{"formula": "Tl4InBr5", "sg": "I4/m", "case": "(110)-oriented surface, 22.0 Å thick film", "xc": "GGA-PBEsol", "electron affinity χ [eV]": 3.17}
{"formula": "CoCuIn2", "sg": "P4/mmm", "case": "Cu-site Zn, 1-in-8 replacement", "xc": "r²SCAN", "ΔE_sub [eV]": 0.37}
{"formula": "Mg2Zn3S2O3", "sg": "P1", "xc": "r²SCAN", "directionally averaged hole effective mass (harmonic mean) [m_0]": 0.800, "G_Hill [GPa]": 35.77, "VRH Young's modulus [GPa]": 96.27, "mixing energy relative to Mg2Zn3O5 and Mg2Zn3S5 in the C2 structure [meV/atom]": 62.17, "Voigt-Reuss-Hill Poisson ratio ν_VRH": 0.346, "longitudinal wave speed c_L in a polycrystal [km s⁻¹]": 6.153}
{"formula": "TiV2Ir", "sg": "P42/mmc", "case": "neutral Ti vacancy, 32 atoms per supercell, pure elements as reference", "xc": "PET-OMAD-S (machine-learned potential)", "defect formation energy [eV]": 2.32}
{"formula": "Ba2NiB2O6", "sg": "C2/m", "xc": "GGA-PBEsol", "mean atomic volume [Å³/atom]": 12.1}
{"formula": "TiCoPtGa", "sg": "I-4m2", "case": "(100)-oriented surface, 5.8 Å thick film", "xc": "HSE", "remark": "doubtful: it includes the strain energy of another functional's geometry", "E_surf [J/m^2]": 2.55}
{"formula": "ReB2-type ruthenium diboride", "sg": "P63/mmc", "case": "(10-10)-oriented surface, 5.0 Å thick film", "xc": "LDA", "remark": "doubtful", "electronic DOS in a window of about ±0.2 eV centered on the Fermi energy [states/eV per atom]": 0.325}
{"formula": "TaV4Ni", "sg": "Cmmm", "xc": "r²SCAN", "calculated band gap [eV]": 0.00}
{"formula": "Ba2HgAsBi", "sg": "Cmc21", "case": "(100)-oriented surface, 9.6 Å thick film", "xc": "HISS", "calculated minimum direct energy gap [eV]": 0.730}
{"formula": "RuSn2", "sg": "I4/mcm", "xc": "r²SCAN", "C33 [GPa]": 218.6, "C44 [GPa]": 65.53, "Voigt-Reuss-Hill Poisson ratio ν_VRH": 0.279, "longitudinal wave speed c_L in a polycrystal [km s⁻¹]": 4.850, "aggregate shear-wave velocity V_S [km s⁻¹]": 2.684, "elastic Debye temperature θ_D [K]": 330.3}
{"formula": "Mg3Au2In2Ge2", "sg": "Cm", "xc": "MACE-MPA-0 (machine-learned potential)", "ΔH_f [eV atom⁻¹]": -0.22}
{"formula": "Sr3MgIn2", "sg": "P4/mmm", "xc": "GGA-PBEsol", "remark": "without LO-TO splitting", "ω_max(Γ) [1/cm]": 162}
{"formula": "BaAuSn", "sg": "Imm2", "case": "neutral O interstitial, 24 atoms per supercell, pure elements as reference", "xc": "TM", "remark": "doubtful: it includes the strain energy of another functional's geometry", "defect formation energy [eV]": -3.16}
{"formula": "BeZn3Te4", "sg": "I-42m", "case": "(100)-oriented surface, 6.0 Å thick film", "xc": "HSE", "calculated band gap [eV]": 1.37}
{"formula": "Hf3CuGa3", "sg": "C2/m", "case": "Hf-site Ta (9-fold site), Ta doping level: 8.33%", "xc": "GGA-PBEsol", "electronic DOS in a window of about ±0.4 eV centered on the Fermi energy [states/eV per atom]": 0.558}
{"formula": "ordered Sn0.5Ge0.5SSe", "sg": "P1", "xc": "rev-vdW-DF2", "remark": "doubtful", "directionally averaged hole effective mass (harmonic mean) [m_0]": 0.566}
{"formula": "Nb2WMo6", "sg": "C2/m", "case": "(110)-oriented surface, 8.4 Å thick film", "xc": "HSE03", "remark": "doubtful: it includes the strain energy of another functional's geometry", "E_surf [J/m^2]": 3.41}
{"formula": "ordered LaCsSe0.75S0.25Te", "sg": "R3m", "xc": "MN15", "remark": "doubtful: it includes the strain energy of another functional's geometry", "mixing energy relative to LaCsSeTe and LaCsSTe in the R3m structure [meV/atom]": 1.074}
{"formula": "D019 WCo3", "case": "Co-site Ga, Ga doping level: 8.33%", "xc": "GGA-PBEsol", "remark": "doubtful: the cells may be in different spin or electronic states, so their differences needn't come from the stated change", "electronic DOS in a window of about ±0.4 eV centered on the Fermi energy [states/eV per atom]": 0.859}
{"formula": "Ni3O4", "sg": "Cmmm", "xc": "LDA", "remark": "not the ground state; doubtful", "electronic DOS in a window of about ±0.4 eV centered on the Fermi energy [states/eV per atom]": 0.786}
{"formula": "cristobalite-type germanium(IV) oxide", "sg": "P41212", "case": "neutral O vacancy, supercell of 24 atoms", "xc": "r²SCAN", "mean radial displacement of the defect's first coordination shell (positive outward) [angstrom]": -0.283, "maximum change in position of a host atom [angstrom]": 0.379}
{"formula": "CsCl-type RhIn", "case": "In-site Sn, 1-in-16 replacement", "xc": "HSE", "remark": "doubtful: it includes the strain energy of another functional's geometry", "ΔE_sub [eV]": 0.33}
{"formula": "LaLuSc2O6", "sg": "Imm2", "case": "Sc-site Y, 1-in-6 replacement", "xc": "DD-r2SCANH", "calculated widest DOS gap near the Fermi level E_F [eV]": 6.317, "calculated gap between the highest occupied and lowest unoccupied levels [eV]": 6.317}
{"formula": "orthorhombic molybdic anhydride", "case": "Mo-site Mn, Mn doping level: 12.5%", "xc": "PBEsol+DMFT", "largest lasting magnetic moment of any d shell in the paramagnetic regime [μ_B]": 0.983, "largest equal-time local magnetic moment of any d shell [μ_B]": 1.933}